With r2SCAN meta-GGA, we obtain for the (010) surface of BaRh2Si9 (C2/c, no. 15) a vacuum work function of 4.42 eV. With r2SCAN meta-GGA, we obtain for the (103) surface of CePt2Si2 (P4/nmm, no. 129) a vacuum work function of 3.98 eV. With r2SCAN meta-GGA, we obtain for the (10-11) surface of Fe8Al (R-3) a vacuum work function of 4.23 eV. With r2SCAN meta-GGA, we obtain for the (001) surface of Co2Ge2Pr (I4/mmm, no. 139) a vacuum work function of 2.19 eV. With r2SCAN meta-GGA, we obtain for the (112) surface of Fe3Pd4 (C2/m, no. 12) a vacuum work function of 4.71 eV. Calculations on the (11-22) surface of Mn3Ru2Si3 (P6_3/mcm, no. 193) with r2SCAN meta-GGA yield a vacuum work function of 4.73 eV. With r²SCAN+rVV10, we obtain for the (111) surface of YZr2Ga (P4/mmm) a vacuum work function of 3.72 eV. With r²SCAN+D4, we obtain for the (010) surface of GeScTe4 (Cmc2_1, no. 36) a vacuum work function of 5.08 eV. Calculations on the (21-30) surface of kotulskite (PdTe) (P63/mmc) with DFT (PBEsol) yield a vacuum work function of 4.79 eV. Calculations on the (010) surface of Dy3Cu2Ga3 (Cmcm) with r2SCAN meta-GGA yield a vacuum work function of 3.23 eV. Calculations on the (01-12) surface of Ga2MoTi3 (P-3m1, no. 164) with r2SCAN meta-GGA yield a vacuum work function of 4.52 eV. Calculations on the (110) surface of Ta3As (P42/nbc) with r2SCAN meta-GGA yield a vacuum work function of 3.48 eV.